Simulation summary

| Formula | Space group | Case | Method | Remark | Defect formation energy [eV] |
|---|---|---|---|---|---|
| WGeSi | I4mm | neutral germanium-on-silicon antisite, supercell size: 27 atoms, reference: pure elements | PBEsol | - | 0.61 |
| Cu2InAlO4 | P-3m1 | neutral copper vacancy, supercell size: 32 atoms, reference: pure elements | PBE | - | 1.08 |
| CuAl2-type AgIn2 | - | neutral nitrogen interstitial, supercell size: 24 atoms, chemical potential limit: Ag-rich | PBEsol | doubtful: it includes the strain energy of another functional's geometry | 1.12 |
| Sc3AlN4 | C2/m | neutral Sc vacancy (site 1 of 2), 32-atom cell, from the pure elements | PBE | doubtful: it includes the strain energy of another functional's geometry | 8.80 |
| ordered MoS0.5Se1.5 | P3m1 | neutral interstitial sulfur, supercell size: 24 atoms, reference: pure elements | PET-OMat-S (machine-learned potential) | doubtful: it includes the strain energy of another functional's geometry | 2.61 |
| Sn2GeSeTe2 | P3m1 | neutral Sn vacancy (next to 6 Te), 24-atom cell, from the pure elements | PBEsol | doubtful | 0.83 |
| ordered Sn0.5Ge0.5O2 | Cmmm | neutral germanium-on-tin antisite, supercell size: 24 atoms, reference: pure elements | PET-OMAD-S+D3(BJ) (machine-learned potential) | - | 0.13 |
| TiSi2O6 | C222 | neutral silicon vacancy, supercell size: 36 atoms, reference: pure elements | PBE | doubtful | 13.26 |
| Ga3PSb2 | P3m1 | neutral phosphorus vacancy, supercell size: 24 atoms, reference: pure elements | LDA | doubtful: it includes the strain energy of another functional's geometry | 2.35 |
| Pd5CdSe | P4/mmm | neutral selenium-on-cadmium antisite, supercell size: 28 atoms, reference: pure elements | r²SCAN | doubtful: it includes the strain energy of another functional's geometry | 1.76 |
| HfSeTe | - | neutral Te-on-Se antisite in a sheet, 48-atom cell, from the pure elements | PET-OMAD-S (machine-learned potential) | - | 0.75 |
| C4Si | R-3m | neutral carbon vacancy (site 4 of 4), supercell size: 70 atoms, chemical potential limit: C-rich | PBE | doubtful: it includes the strain energy of another functional's geometry | 4.01 |
| Mo3CrN4 | P-6m2 | neutral hydrogen interstitial, supercell size: 32 atoms, reference: pure elements | PBEsol | - | 1.40 |
| In2AlAsSb2 | P3m1 | neutral indium vacancy (next to 1 As and 3 Sb), biaxial ε∥ = +2%, (0001) plane in the ordered lattice's basis, cell size 24 atoms, μi at pure-element values | PET-OMat-S (machine-learned potential) | - | 2.32 |
| metacinnabar (HgS) | - | neutral interstitial mercury, supercell size: 32 atoms, chemical potential limit: Hg-rich | LDA | doubtful: it includes the strain energy of another functional's geometry | 2.56 |
| Mo2SBr2 | Cmcm | neutral S vacancy (4-fold site), 30-atom cell, from the pure elements | LDA | doubtful: it includes the strain energy of another functional's geometry | 3.68 |
| GaGeTe | - | neutral germanium vacancy in a sheet, supercell size: 24 atoms, reference: pure elements | PBEsol | - | 1.91 |
| GaAl5As4Sb2 | P1 | neutral gallium-on-antimony antisite (next to 3 Al and 1 Ga), supercell size: 24 atoms, reference: pure elements | PBE | doubtful: it includes the strain energy of another functional's geometry | 1.49 |
| Si6CGe5 | P3m1 | neutral interstitial carbon, supercell size: 36 atoms, reference: pure elements | LDA | doubtful: it includes the strain energy of another functional's geometry | 3.50 |
| ZrMoN2 | P-6m2 | neutral nitrogen vacancy, supercell size: 36 atoms, reference: pure elements | PET-MAD-S 1.6 (machine-learned potential) | - | 2.55 |
| ordered Sn0.75Ge0.25O2 | Cmmm | neutral germanium-on-tin antisite (site 1 of 2), supercell size: 48 atoms, reference: pure elements | PBEsol | - | 0.40 |
| ordered W0.25Mo0.75S2 | Pmm2 | neutral molybdenum vacancy (site 3 of 3), supercell size: 24 atoms, reference: pure elements | vdW-DF | doubtful: it includes the strain energy of another functional's geometry | 5.99 |
| wurtzite ZnSe | - | neutral zinc-on-selenium antisite, supercell size: 36 atoms, chemical potential limit: Zn-rich | PET-OMat-S (machine-learned potential) | - | 2.56 |
| InGa3TeSe3 | P3m1 | neutral gallium vacancy (site 3 of 3), biaxial ε∥ = +2%, (0001) plane in the ordered lattice's basis, cell size 32 atoms, μi at pure-element values | PET-OMAD-S (machine-learned potential) | doubtful: it includes the strain energy of another functional's geometry | 2.29 |